Relaxed structures from a DFT study of these cases:
- GeCl4 adsorbed on Si0.5Ge0.5(100)-(2×1), with one H on each dimer atom
- the reaction Ge-H* + GeCl4 → Ge-Cl* + GeHCl3 on Si0.5Ge0.5(100)-(2×1), with one H on each dimer atom
- the reaction Si-H* + GeCl4 → Si-Cl* + GeHCl3 on Si0.5Ge0.5(100)-(2×1), with one H on each dimer atom
- the reaction GeCl4 → GeCl3* + Cl* on Si0.5Ge0.5(100)-(2×1), with one H on each dimer atom
- the reaction GeCl4 → GeCl3* + Cl* (opening one of the surface's Si-Ge bonds) on Si0.5Ge0.5(100)-(2×1), with one H on each dimer atom
- the reaction Si-H* + GeCl4 → Si-GeCl3* + HCl on Si0.5Ge0.5(100)-(2×1), with one H on each dimer atom
- the reaction Ge-H* + GeCl4 → Ge-GeCl3* + HCl on Si0.5Ge0.5(100)-(2×1), with one H on each dimer atom

They can include metastable forms and reference structures, such as a clean host or a free molecule. Learned potentials proposed many of the starting structures, and made any amorphous part.

A slab (Cl4Ge29H24Si28), relaxed in r2SCAN+rVV10 with the first 32 atoms held:
85
Lattice="11.0667 0 0 0 11.0667 0 0 0 30" pbc="T T F"
H 3.598 0.842 6.015
H 9.121 0.841 6.006
H 4.704 1.916 6.021
H 10.257 1.954 6.036
H 0.807 3.582 6.037
H 6.372 3.599 6.017
H 1.93 4.685 6.029
H 7.483 4.721 6.046
H 9.133 6.326 6.044
H 3.584 6.371 6
H 4.724 7.488 6.036
H 10.237 7.505 6.044
H 0.831 9.102 6.049
H 6.342 9.119 6.042
H 1.928 10.234 6.017
H 7.467 10.225 6.018
Ge 2.767 0 6.959
Ge 8.3 0 6.959
Si 0 2.767 6.959
Ge 5.533 2.767 6.959
Ge 2.767 5.533 6.959
Si 8.3 5.533 6.959
Si 0 8.3 6.959
Si 5.533 8.3 6.959
Si 1.383 1.383 8.343
Ge 6.917 1.383 8.343
Si 4.15 4.15 8.343
Ge 9.683 4.15 8.343
Si 1.383 6.917 8.343
Si 6.917 6.917 8.343
Ge 4.15 9.683 8.343
Ge 9.683 9.683 8.343
Si 2.723 2.807 9.676
Si 0.051 5.512 9.704
Ge 5.533 5.533 9.72
Ge 2.753 8.277 9.741
Si 8.259 8.302 9.689
Si 5.548 11.047 9.715
Ge 11.065 0.047 9.759
Ge 8.334 2.741 9.786
Ge 4.116 1.384 10.986
Ge 9.666 6.898 10.988
Si 1.367 4.127 11.14
Si 6.934 4.164 11.057
Si 1.396 9.702 11.054
Si 9.722 1.405 11.228
Ge 4.156 6.913 11.219
Ge 6.906 9.666 11.167
Ge 5.535 2.778 12.362
Si 8.28 5.541 12.358
Ge 11.056 8.324 12.36
Si 2.766 11.057 12.357
Si 0.04 2.767 12.593
Ge 2.725 5.488 12.625
Si 5.531 8.299 12.629
Ge 8.347 11.064 12.622
Si 1.462 1.285 13.834
Si 6.98 6.838 13.832
Si 4.081 9.765 13.825
Ge 6.838 1.438 13.918
Ge 9.63 4.241 13.864
Ge 1.282 6.988 13.936
Si 9.781 9.617 13.898
Ge 4.227 4.071 13.956
Si 5.019 0.434 15.089
Ge 3.291 2.148 15.137
Si 6.067 5.079 15.112
Si 10.493 6.084 15.126
Ge 8.775 7.807 15.099
Ge 2.268 8.878 15.124
Si 0.508 10.587 15.073
Ge 7.771 3.321 15.16
H 5.368 0.023 16.481
H 5.736 5.497 16.506
H 10.778 5.742 16.545
H 8.355 8.174 16.531
H 0.156 10.981 16.469
H 2.923 2.433 16.597
H 8.159 2.971 16.606
H 2.672 8.55 16.57
Cl 2.625 5.382 17.328
Cl 0.119 2.93 17.466
Ge 1.389 4.205 18.586
Cl 2.618 3.02 19.836
Cl 0.198 5.49 19.77

A slab (Cl4Ge29H24Si28), relaxed in r2SCAN+rVV10 with the first 32 atoms held:
85
Lattice="11.0667 0 0 0 11.0667 0 0 0 30" pbc="T T F"
H 3.598 0.842 6.015
H 9.121 0.841 6.006
H 4.704 1.916 6.021
H 10.257 1.954 6.036
H 0.807 3.582 6.037
H 6.372 3.599 6.017
H 1.93 4.685 6.029
H 7.483 4.721 6.046
H 9.133 6.326 6.044
H 3.584 6.371 6
H 4.724 7.488 6.036
H 10.237 7.505 6.044
H 0.831 9.102 6.049
H 6.342 9.119 6.042
H 1.928 10.234 6.017
H 7.467 10.225 6.018
Ge 2.767 0 6.959
Ge 8.3 0 6.959
Si 0 2.767 6.959
Ge 5.533 2.767 6.959
Ge 2.767 5.533 6.959
Si 8.3 5.533 6.959
Si 0 8.3 6.959
Si 5.533 8.3 6.959
Si 1.383 1.383 8.343
Ge 6.917 1.383 8.343
Si 4.15 4.15 8.343
Ge 9.683 4.15 8.343
Si 1.383 6.917 8.343
Si 6.917 6.917 8.343
Ge 4.15 9.683 8.343
Ge 9.683 9.683 8.343
Si 2.725 2.807 9.674
Si 0.051 5.513 9.702
Ge 5.533 5.535 9.722
Ge 2.754 8.277 9.743
Si 8.257 8.302 9.688
Si 5.548 11.045 9.714
Ge 11.065 0.044 9.76
Ge 8.331 2.742 9.787
Ge 4.117 1.382 10.983
Ge 9.664 6.899 10.985
Si 1.373 4.134 11.133
Si 6.933 4.165 11.061
Si 1.397 9.7 11.057
Si 9.715 1.398 11.226
Ge 4.163 6.92 11.226
Ge 6.899 9.659 11.169
Ge 5.532 2.775 12.362
Si 8.279 5.546 12.358
Ge 11.053 8.321 12.361
Si 2.771 11.055 12.358
Si 0.041 2.77 12.568
Ge 2.733 5.495 12.624
Ge 8.334 11.053 12.622
Si 5.534 8.302 12.654
Si 1.458 1.297 13.81
Ge 9.642 4.238 13.839
Ge 6.828 1.428 13.918
Si 6.991 6.835 13.857
Ge 1.285 6.99 13.937
Si 9.772 9.607 13.898
Si 4.078 9.776 13.853
Ge 4.231 4.074 13.954
Si 4.995 0.464 15.113
Ge 3.255 2.177 15.144
Ge 7.8 3.298 15.137
Si 6.096 5.042 15.104
Si 10.521 6.048 15.134
Ge 8.803 7.785 15.122
Ge 2.231 8.907 15.119
Si 0.485 10.615 15.051
H 0.141 11.026 16.444
H 5.354 0.071 16.506
H 5.81 5.393 16.521
H 10.846 5.644 16.533
H 2.823 2.508 16.581
H 8.199 2.963 16.584
H 8.397 8.162 16.555
H 2.57 8.623 16.588
Cl 2.911 5.67 17.311
Cl 5.384 8.155 17.49
Ge 4.104 6.87 18.589
Cl 5.287 5.603 19.801
Cl 2.833 8.048 19.803

A slab (Cl4Ge29H24Si28), relaxed in r2SCAN+rVV10 with the first 32 atoms held:
85
Lattice="11.0667 0 0 0 11.0667 0 0 0 30" pbc="T T F"
H 3.598 0.842 6.015
H 9.121 0.841 6.006
H 4.704 1.916 6.021
H 10.257 1.954 6.036
H 0.807 3.582 6.037
H 6.372 3.599 6.017
H 1.93 4.685 6.029
H 7.483 4.721 6.046
H 9.133 6.326 6.044
H 3.584 6.371 6
H 4.724 7.488 6.036
H 10.237 7.505 6.044
H 0.831 9.102 6.049
H 6.342 9.119 6.042
H 1.928 10.234 6.017
H 7.467 10.225 6.018
Ge 2.767 0 6.959
Ge 8.3 0 6.959
Si 0 2.767 6.959
Ge 5.533 2.767 6.959
Ge 2.767 5.533 6.959
Si 8.3 5.533 6.959
Si 0 8.3 6.959
Si 5.533 8.3 6.959
Si 1.383 1.383 8.343
Ge 6.917 1.383 8.343
Si 4.15 4.15 8.343
Ge 9.683 4.15 8.343
Si 1.383 6.917 8.343
Si 6.917 6.917 8.343
Ge 4.15 9.683 8.343
Ge 9.683 9.683 8.343
Si 2.751 2.799 9.663
Si 0.021 5.526 9.698
Ge 5.528 5.54 9.727
Ge 2.757 8.275 9.744
Si 8.262 8.291 9.694
Si 5.546 11.06 9.716
Ge 11.064 0.04 9.759
Ge 8.332 2.739 9.79
Ge 4.148 1.409 11.023
Ge 9.632 6.882 11.04
Si 1.374 4.134 11.054
Si 6.932 4.167 11.062
Si 1.395 9.696 11.054
Ge 6.905 9.668 11.144
Si 9.712 1.389 11.227
Ge 4.165 6.924 11.24
Si 2.779 11.056 12.343
Ge 5.574 2.818 12.433
Si 8.234 5.502 12.436
Ge 11.049 8.323 12.371
Si 0.098 2.764 12.492
Ge 2.673 5.485 12.565
Si 5.56 8.33 12.641
Ge 8.326 11.036 12.63
Si 1.455 1.281 13.784
Ge 9.755 4.227 13.783
Si 4.088 9.795 13.835
Ge 4.124 4.066 13.924
Si 6.981 6.869 13.914
Ge 1.292 6.994 13.932
Si 9.768 9.593 13.921
Ge 6.828 1.409 13.971
Si 0.499 10.603 15.049
Si 5.237 5.804 15.112
H 4.202 6.886 15.097
Ge 2.262 8.904 15.112
Si 4.966 0.468 15.154
Ge 3.207 2.17 15.161
Ge 8.507 2.706 15.182
Si 10.555 6.032 15.153
Ge 8.827 7.765 15.174
H 9.42 1.739 15.956
H 0.176 11.03 16.441
H 5.31 0.037 16.537
H 10.901 5.602 16.533
H 2.72 2.526 16.566
H 8.426 8.141 16.604
H 2.658 8.596 16.559
Cl 7.862 4.102 16.755
Ge 4.913 5.386 17.452
Cl 2.81 5.881 17.709
Cl 4.986 3.411 18.305
Cl 6.027 6.678 18.759

A slab (Cl4Ge29H24Si28), relaxed in r2SCAN+rVV10 with the first 32 atoms held:
85
Lattice="11.0667 0 0 0 11.0667 0 0 0 30" pbc="T T F"
H 3.598 0.842 6.015
H 9.121 0.841 6.006
H 4.704 1.916 6.021
H 10.257 1.954 6.036
H 0.807 3.582 6.037
H 6.372 3.599 6.017
H 1.93 4.685 6.029
H 7.483 4.721 6.046
H 9.133 6.326 6.044
H 3.584 6.371 6
H 4.724 7.488 6.036
H 10.237 7.505 6.044
H 0.831 9.102 6.049
H 6.342 9.119 6.042
H 1.928 10.234 6.017
H 7.467 10.225 6.018
Ge 2.767 0 6.959
Ge 8.3 0 6.959
Si 0 2.767 6.959
Ge 5.533 2.767 6.959
Ge 2.767 5.533 6.959
Si 8.3 5.533 6.959
Si 0 8.3 6.959
Si 5.533 8.3 6.959
Si 1.383 1.383 8.343
Ge 6.917 1.383 8.343
Si 4.15 4.15 8.343
Ge 9.683 4.15 8.343
Si 1.383 6.917 8.343
Si 6.917 6.917 8.343
Ge 4.15 9.683 8.343
Ge 9.683 9.683 8.343
Si 2.723 2.806 9.674
Si 0.049 5.511 9.702
Ge 5.535 5.533 9.721
Ge 2.752 8.279 9.742
Si 8.259 8.304 9.688
Si 5.551 11.047 9.713
Ge 11.063 0.046 9.762
Ge 8.334 2.739 9.788
Ge 4.118 1.383 10.983
Ge 9.664 6.899 10.984
Si 1.36 4.121 11.133
Si 6.935 4.162 11.061
Si 1.394 9.703 11.058
Si 9.715 1.398 11.235
Ge 4.163 6.92 11.218
Ge 6.913 9.674 11.168
Ge 5.537 2.771 12.362
Si 8.282 5.543 12.358
Ge 11.049 8.325 12.361
Si 2.768 11.059 12.356
Si 0.033 2.761 12.593
Ge 2.723 5.486 12.6
Si 5.544 8.312 12.628
Ge 8.345 11.062 12.648
Si 1.461 1.284 13.834
Si 6.989 6.848 13.831
Si 4.091 9.775 13.825
Ge 6.827 1.442 13.943
Ge 4.216 4.076 13.93
Ge 9.628 4.238 13.865
Ge 1.286 6.976 13.911
Si 9.784 9.605 13.923
Si 4.992 0.454 15.111
Ge 3.264 2.18 15.146
Si 6.038 5.101 15.089
Si 10.527 6.055 15.135
Ge 8.796 7.778 15.121
Ge 2.289 8.85 15.102
Si 0.542 10.558 15.063
Ge 7.742 3.356 15.152
H 5.33 0.033 16.502
H 5.695 5.509 16.484
H 10.875 5.676 16.535
H 2.682 8.513 16.549
H 0.255 10.914 16.479
H 2.86 2.531 16.585
H 8.09 3.073 16.619
H 8.364 8.132 16.552
Cl 8.444 0.153 17.359
Cl 10.92 2.639 17.45
Ge 9.711 1.324 18.593
Cl 10.964 0.034 19.706
Cl 8.511 2.47 19.904

A slab (Cl4Ge29H24Si28), relaxed in r2SCAN+rVV10 with the first 32 atoms held:
85
Lattice="11.0667 0 0 0 11.0667 0 0 0 30" pbc="T T F"
H 3.598 0.842 6.015
H 9.121 0.841 6.006
H 4.704 1.916 6.021
H 10.257 1.954 6.036
H 0.807 3.582 6.037
H 6.372 3.599 6.017
H 1.93 4.685 6.029
H 7.483 4.721 6.046
H 9.133 6.326 6.044
H 3.584 6.371 6
H 4.724 7.488 6.036
H 10.237 7.505 6.044
H 0.831 9.102 6.049
H 6.342 9.119 6.042
H 1.928 10.234 6.017
H 7.467 10.225 6.018
Ge 2.767 0 6.959
Ge 8.3 0 6.959
Si 0 2.767 6.959
Ge 5.533 2.767 6.959
Ge 2.767 5.533 6.959
Si 8.3 5.533 6.959
Si 0 8.3 6.959
Si 5.533 8.3 6.959
Si 1.383 1.383 8.343
Ge 6.917 1.383 8.343
Si 4.15 4.15 8.343
Ge 9.683 4.15 8.343
Si 1.383 6.917 8.343
Si 6.917 6.917 8.343
Ge 4.15 9.683 8.343
Ge 9.683 9.683 8.343
Si 2.723 2.807 9.677
Si 0.051 5.511 9.704
Ge 5.533 5.533 9.72
Ge 2.753 8.277 9.74
Si 8.259 8.302 9.689
Si 5.548 11.047 9.715
Ge 11.065 0.047 9.76
Ge 8.334 2.741 9.786
Ge 4.116 1.384 10.987
Ge 9.666 6.898 10.988
Si 1.367 4.127 11.141
Si 6.935 4.163 11.058
Si 1.396 9.701 11.054
Si 9.722 1.406 11.228
Ge 4.155 6.913 11.219
Ge 6.906 9.666 11.167
Ge 5.535 2.778 12.363
Si 8.281 5.54 12.359
Ge 11.056 8.323 12.361
Si 2.765 11.056 12.356
Si 0.039 2.768 12.594
Ge 2.725 5.489 12.627
Si 5.531 8.3 12.628
Ge 8.346 11.065 12.622
Si 1.462 1.285 13.834
Si 6.979 6.838 13.83
Si 4.081 9.765 13.826
Ge 6.838 1.438 13.919
Ge 9.631 4.243 13.869
Ge 1.281 6.988 13.939
Si 9.781 9.618 13.897
Ge 4.227 4.072 13.956
Si 5.019 0.434 15.089
Ge 3.291 2.148 15.135
Si 6.067 5.08 15.113
Si 10.492 6.086 15.133
Ge 8.772 7.81 15.096
Ge 2.268 8.879 15.126
Si 0.507 10.587 15.073
Ge 7.771 3.322 15.163
H 5.368 0.024 16.482
H 5.737 5.499 16.507
H 8.345 8.183 16.524
H 0.154 10.982 16.469
H 2.921 2.431 16.595
H 8.157 2.973 16.609
H 10.778 5.745 16.553
H 2.672 8.551 16.572
Cl 2.626 5.378 17.337
Cl 0.118 2.932 17.48
Ge 1.446 4.148 18.6
Cl 2.724 2.907 19.742
Cl 0.314 5.386 19.889

A slab (Cl4Ge29H24Si28), relaxed in r2SCAN+rVV10 with the first 32 atoms held:
85
Lattice="11.0667 0 0 0 11.0667 0 0 0 30" pbc="T T F"
H 3.598 0.842 6.015
H 9.121 0.841 6.006
H 4.704 1.916 6.021
H 10.257 1.954 6.036
H 0.807 3.582 6.037
H 6.372 3.599 6.017
H 1.93 4.685 6.029
H 7.483 4.721 6.046
H 9.133 6.326 6.044
H 3.584 6.371 6
H 4.724 7.488 6.036
H 10.237 7.505 6.044
H 0.831 9.102 6.049
H 6.342 9.119 6.042
H 1.928 10.234 6.017
H 7.467 10.225 6.018
Ge 2.767 0 6.959
Ge 8.3 0 6.959
Si 0 2.767 6.959
Ge 5.533 2.767 6.959
Ge 2.767 5.533 6.959
Si 8.3 5.533 6.959
Si 0 8.3 6.959
Si 5.533 8.3 6.959
Si 1.383 1.383 8.343
Ge 6.917 1.383 8.343
Si 4.15 4.15 8.343
Ge 9.683 4.15 8.343
Si 1.383 6.917 8.343
Si 6.917 6.917 8.343
Ge 4.15 9.683 8.343
Ge 9.683 9.683 8.343
Si 5.535 0.008 9.708
Si 2.735 2.803 9.68
Si 0.035 5.516 9.708
Ge 5.527 5.54 9.727
Ge 2.758 8.276 9.744
Si 8.267 8.273 9.677
Ge 0.003 0.046 9.758
Ge 8.335 2.743 9.79
Ge 4.138 1.419 11.035
Ge 9.64 6.871 11.031
Si 1.365 4.128 11.114
Si 6.935 4.172 11.062
Si 1.406 9.706 11.054
Ge 6.893 9.651 11.081
Si 9.723 1.402 11.225
Ge 4.156 6.915 11.241
Ge 11.064 8.312 12.346
Si 2.772 0.001 12.367
Ge 5.583 2.823 12.437
Si 8.233 5.511 12.435
Ge 8.341 10.984 12.529
Si 0.052 2.78 12.577
Ge 2.71 5.465 12.62
Si 5.543 8.36 12.596
Si 1.472 1.305 13.832
Ge 6.839 1.299 13.845
Si 6.986 6.942 13.839
Si 4.07 9.774 13.846
Ge 9.651 4.234 13.901
Ge 1.269 6.976 13.925
Si 9.791 9.612 13.863
Ge 4.206 4.075 14.013
Si 0.495 10.604 15.047
Si 5.011 0.431 15.128
Si 5.332 5.886 15.128
H 4.237 6.909 15.121
Ge 8.809 7.84 15.13
Ge 2.233 8.879 15.113
Ge 3.276 2.153 15.197
Ge 8.391 2.565 15.176
Si 10.509 6.079 15.179
H 9.395 1.678 15.933
H 0.129 10.994 16.44
H 5.407 0.029 16.504
H 8.383 8.29 16.527
H 2.849 2.48 16.632
H 10.864 5.701 16.575
H 2.593 8.545 16.563
Cl 7.074 3.267 16.785
Ge 5.735 6.194 17.477
Cl 5.197 8.273 17.805
Cl 7.679 6.105 18.396
Cl 4.407 5.012 18.689

A slab (Cl3Ge29H23Si28), relaxed in r2SCAN+rVV10 with the first 32 atoms held:
83
Lattice="11.0667 0 0 0 11.0667 0 0 0 30" pbc="T T F"
H 3.598 0.842 6.015
H 9.121 0.841 6.005
H 4.704 1.916 6.021
H 10.257 1.954 6.036
H 0.807 3.582 6.037
H 6.372 3.599 6.017
H 1.93 4.685 6.029
H 7.483 4.721 6.046
H 9.133 6.326 6.044
H 3.584 6.371 6
H 4.724 7.489 6.036
H 10.237 7.505 6.044
H 0.831 9.102 6.049
H 6.342 9.119 6.042
H 1.928 10.234 6.017
H 7.467 10.225 6.018
Ge 2.767 0 6.959
Ge 8.3 0 6.959
Si 0 2.767 6.959
Ge 5.533 2.767 6.959
Ge 2.767 5.533 6.959
Si 8.3 5.533 6.959
Si 0 8.3 6.959
Si 5.533 8.3 6.959
Si 1.383 1.383 8.343
Ge 6.917 1.383 8.343
Si 4.15 4.15 8.343
Ge 9.683 4.15 8.343
Si 1.383 6.917 8.343
Si 6.917 6.917 8.343
Ge 4.15 9.683 8.343
Ge 9.683 9.683 8.343
Si 2.726 2.805 9.676
Si 0.05 5.512 9.703
Ge 5.533 5.535 9.723
Ge 2.754 8.279 9.738
Si 8.258 8.303 9.689
Si 5.55 11.046 9.714
Ge 11.064 0.046 9.762
Ge 8.332 2.742 9.783
Ge 4.12 1.381 10.986
Ge 9.664 6.899 10.986
Si 1.367 4.128 11.135
Si 6.932 4.159 11.058
Si 1.402 9.705 11.053
Si 9.711 1.402 11.228
Ge 4.16 6.924 11.221
Ge 6.905 9.665 11.171
Ge 5.54 2.768 12.364
Si 8.28 5.538 12.355
Ge 11.061 8.322 12.356
Si 2.774 11.054 12.36
Ge 8.329 0.002 12.634
Si 0.035 2.764 12.579
Ge 2.73 5.494 12.613
Si 5.528 8.315 12.645
Si 1.458 1.288 13.815
Si 6.96 6.819 13.832
Ge 6.821 1.434 13.948
Ge 4.227 4.075 13.935
Ge 9.626 4.23 13.856
Ge 1.294 6.994 13.93
Si 9.8 9.637 13.889
Si 4.083 9.782 13.858
Ge 8.818 7.769 15.024
Si 4.978 0.475 15.13
Ge 3.247 2.191 15.136
Si 6.063 5.055 15.121
Si 10.542 6.035 15.138
Ge 2.269 8.878 15.137
Si 0.522 10.596 15.08
Ge 7.779 3.312 15.168
H 5.302 0.103 16.531
H 5.714 5.445 16.514
H 0.183 11.013 16.468
H 2.813 2.544 16.566
H 8.193 2.981 16.609
H 10.839 5.679 16.554
H 2.652 8.53 16.582
Ge 7.988 8.578 17.164
Cl 5.842 8.325 17.346
Cl 8.285 10.719 17.342
Cl 8.847 7.698 18.927

A slab (ClGe28H23Si28), relaxed in r2SCAN+rVV10 with the first 32 atoms held:
80
Lattice="11.0667 0 0 0 11.0667 0 0 0 30" pbc="T T F"
H 3.598 0.842 6.015
H 9.121 0.841 6.006
H 4.704 1.916 6.021
H 10.257 1.954 6.036
H 0.807 3.582 6.037
H 6.372 3.599 6.017
H 1.93 4.685 6.029
H 7.483 4.721 6.046
H 9.133 6.326 6.044
H 3.584 6.371 6
H 4.724 7.488 6.036
H 10.237 7.505 6.044
H 0.831 9.102 6.049
H 6.342 9.119 6.042
H 1.928 10.234 6.017
H 7.467 10.225 6.018
Ge 2.767 0 6.959
Ge 8.3 0 6.959
Si 0 2.767 6.959
Ge 5.533 2.767 6.959
Ge 2.767 5.533 6.959
Si 8.3 5.533 6.959
Si 0 8.3 6.959
Si 5.533 8.3 6.959
Si 1.383 1.383 8.343
Ge 6.917 1.383 8.343
Si 4.15 4.15 8.343
Ge 9.683 4.15 8.343
Si 1.383 6.917 8.343
Si 6.917 6.917 8.343
Ge 4.15 9.683 8.343
Ge 9.683 9.683 8.343
Si 2.724 2.807 9.675
Si 0.049 5.513 9.702
Ge 5.533 5.534 9.721
Ge 2.753 8.279 9.742
Si 8.257 8.303 9.689
Si 5.549 11.048 9.714
Ge 11.064 0.045 9.761
Ge 8.334 2.739 9.787
Ge 4.118 1.385 10.986
Ge 9.665 6.9 10.986
Si 1.365 4.127 11.134
Si 6.935 4.163 11.057
Si 1.396 9.702 11.057
Si 9.716 1.397 11.232
Ge 4.162 6.92 11.221
Ge 6.906 9.668 11.169
Ge 5.542 2.774 12.364
Si 8.282 5.539 12.356
Ge 11.053 8.324 12.363
Si 2.77 11.056 12.358
Si 0.038 2.762 12.582
Ge 2.724 5.494 12.611
Si 5.535 8.31 12.639
Ge 8.341 11.056 12.638
Si 1.46 1.285 13.825
Si 6.995 6.848 13.834
Si 4.08 9.776 13.842
Ge 6.829 1.433 13.936
Ge 4.214 4.072 13.939
Ge 9.635 4.237 13.854
Ge 1.285 6.987 13.929
Si 9.781 9.604 13.914
Si 4.995 0.456 15.116
Si 6.065 5.073 15.08
Si 10.524 6.05 15.138
Ge 8.799 7.78 15.127
Ge 2.267 8.873 15.128
Si 0.51 10.588 15.073
Ge 3.259 2.176 15.151
Ge 7.779 3.32 15.158
H 5.348 0.043 16.505
H 10.864 5.651 16.534
H 0.165 11.002 16.465
H 2.833 2.528 16.583
H 8.161 3.008 16.613
H 8.365 8.152 16.551
H 2.665 8.531 16.571
Cl 5.57 5.676 17.011

A slab (Cl3Ge29H23Si28), relaxed in r2SCAN+rVV10 with the first 32 atoms held:
83
Lattice="11.0667 0 0 0 11.0667 0 0 0 30" pbc="T T F"
H 3.598 0.842 6.015
H 9.121 0.841 6.006
H 4.704 1.916 6.021
H 10.257 1.954 6.036
H 0.807 3.582 6.037
H 6.372 3.599 6.017
H 1.93 4.685 6.029
H 7.483 4.721 6.046
H 9.133 6.326 6.044
H 3.584 6.371 6
H 4.724 7.488 6.036
H 10.237 7.505 6.044
H 0.831 9.102 6.049
H 6.342 9.119 6.042
H 1.928 10.234 6.017
H 7.467 10.225 6.018
Ge 2.767 0 6.959
Ge 8.3 0 6.959
Si 0 2.767 6.959
Ge 5.533 2.767 6.959
Ge 2.767 5.533 6.959
Si 8.3 5.533 6.959
Si 0 8.3 6.959
Si 5.533 8.3 6.959
Si 1.383 1.383 8.343
Ge 6.917 1.383 8.343
Si 4.15 4.15 8.343
Ge 9.683 4.15 8.343
Si 1.383 6.917 8.343
Si 6.917 6.917 8.343
Ge 4.15 9.683 8.343
Ge 9.683 9.683 8.343
Si 2.724 2.808 9.676
Si 0.048 5.513 9.7
Ge 5.533 5.534 9.722
Ge 2.754 8.279 9.742
Si 8.257 8.304 9.69
Si 5.549 11.045 9.711
Ge -0.001 0.044 9.762
Ge 8.334 2.74 9.786
Ge 4.114 1.374 10.98
Ge 9.668 6.903 10.986
Si 1.363 4.132 11.134
Si 6.935 4.164 11.059
Si 1.398 9.7 11.059
Si 9.715 1.398 11.231
Ge 4.164 6.921 11.222
Ge 6.902 9.669 11.171
Ge 5.54 2.762 12.35
Si 8.283 5.545 12.357
Ge 11.06 8.32 12.365
Si 2.772 11.052 12.362
Si 0.036 2.766 12.58
Ge 2.717 5.506 12.612
Si 5.528 8.315 12.645
Ge 8.34 11.057 12.637
Si 1.457 1.289 13.817
Si 7.005 6.866 13.838
Ge 6.82 1.43 13.935
Ge 4.197 4.051 13.91
Ge 9.638 4.247 13.856
Ge 1.292 6.996 13.946
Si 9.782 9.606 13.904
Si 4.075 9.774 13.859
Si 6.071 5.051 15.011
Si 4.993 0.455 15.126
Si 10.533 6.051 15.146
Ge 8.816 7.785 15.133
Ge 2.25 8.893 15.145
Si 0.498 10.602 15.065
Ge 3.254 2.169 15.151
Ge 7.791 3.307 15.165
H 5.35 0.067 16.52
H 10.862 5.647 16.542
H 0.145 11.02 16.454
H 2.829 2.522 16.579
H 8.153 3.012 16.627
H 8.407 8.165 16.558
H 2.619 8.58 16.596
Ge 5.247 5.839 17.112
Cl 3.095 5.574 17.234
Cl 5.519 7.975 17.361
Cl 6.051 4.908 18.874
